Calculated properties

the gas-phase dissociation IrMe(CO)2⁺ → IrMe(CO)⁺ + CO
functional: ωB97M-V//ωB97X-D3(BJ)
remark: not checked against measurements
dissociation energy at 0 K: 1.86 eV

gas-phase dissociation AlF3(SMe2)⁺ (in loosely held pieces) → AlF3⁺ + Me2S
functional: ωB97M-V//ωB97X-D3(BJ)
remark: not checked against measurements; unsure, as CCSD(T) disagrees
dissociation energy at 0 K: 5.88 eV

gas-phase dissociation CuCp(NMe3)⁻ (in loosely held pieces) → CuCp⁻ + NMe3
functional: ωB97M-V//ωB97X-D3(BJ)
remark: not checked against measurements; a structure keeps a stray imaginary mode; the ion is at best metastable; a dipole-bound anion wouldn't show in this basis
dissociation energy at 0 K: 0.20 eV

gas-phase dissociation YCl2(NHMe)⁺ → YCl2⁺ + NHMe
functional: ωB97M-V//ωB97X-D3(BJ)
remark: not checked against measurements
dissociation energy at 0 K: 2.26 eV

the gas-phase dissociation ZrCl4(PMe3)⁻ → ZrCl3(PMe3)⁻ + Cl
functional: ωB97M-V//ωB97X-D3(BJ)
remark: not checked against measurements
dissociation energy at 0 K: 5.05 eV

the gas-phase dissociation c-C4H2F4⁺ (rearranged) → C4HF4⁺ (SMILES FC1(F)[C]=CC1(F)F) (rearranged) + H, parent molecule: 3,3,4,4-tetrafluorocyclobutene
functional: ωB97M-V//ωB97X-D3(BJ)
remark: not checked against measurements
dissociation energy at 0 K: 2.15 eV

the gas-phase dissociation Ru(C6H6)(C4H6)⁺ → Ru(C6H6) + 1,3-C4H6⁺, ligand: butadiene
functional: ωB97M-V//ωB97X-D3(BJ)
remark: not checked against measurements
dissociation energy at 0 K: 5.85 eV

gas-phase dissociation ZnMe(NEt2)⁻ → ZnMe + NEt2⁻
functional: ωB97M-V//ωB97X-D3(BJ)
remark: not checked against measurements; the ion is at best metastable
dissociation energy at 0 K: 1.94 eV

gas-phase dissociation ZrF2(NMe2)⁺ → ZrF(NMe2)⁺ + F
functional: ωB97M-V//ωB97X-D3(BJ)
remark: not checked against measurements
dissociation energy at 0 K: 6.40 eV

anion dissociation (SiS$_{2}$⁻ → SiS⁻ + S, gas phase)
functional: ωB97M-V//ωB97X-D3(BJ)
remark: not checked against measurements
dissociation energy at 0 K: 4.73 eV

gas-phase dissociation BuPO3H2⁺ (rearranged) → CH2CH2P(O)(OH)2 + C2H5⁺, parent molecule: butylphosphonic acid
functional: ωB97M-V//ωB97X-D3(BJ)
remark: not checked against measurements
dissociation energy at 0 K: 3.20 eV

the gas-phase dissociation IrO2Cl2⁻ → IrO2Cl⁻ + Cl
functional: ωB97M-V//ωB97X-D3(BJ)
remark: not checked against measurements; unsure, as CCSD(T) disagrees
dissociation energy at 0 K: 2.83 eV

gas-phase dissociation Hthd⁻ → (CH3)3CC(O)CHC(OH)C(CH2)(CH3)2 + H⁻, parent molecule: 2,2,6,6-tetramethyl-3,5-heptanedione (enol)
functional: ωB97M-V//ωB97X-D3(BJ)
remark: not checked against measurements; more diffuse functions might bind the anion more; the ion is at best metastable; a dipole-bound anion wouldn't show in this basis
dissociation energy at 0 K: 3.58 eV

the gas-phase dissociation RhCp(PMe3)⁺ → Rh(PMe3) + Cp⁺
functional: ωB97M-V//ωB97X-D3(BJ)
remark: not checked against measurements
dissociation energy at 0 K: 5.55 eV

reaction WCl$_{5}$(SH)⁺(g) → WCl$_{5}$⁺(g) + SH(g)
functional: ωB97M-V//ωB97X-D3(BJ)
remark: not checked against measurements
dissociation energy at 0 K: 0.82 eV

loss of H⁻ from gaseous C$_{2}$HF$_{3}$⁻ to give C$_{2}$F$_{3}$, parent molecule: trifluoroethylene
functional: ωB97M-V//ωB97X-D3(BJ)
remark: not checked against measurements; the ion is at best metastable
dissociation energy at 0 K: 3.68 eV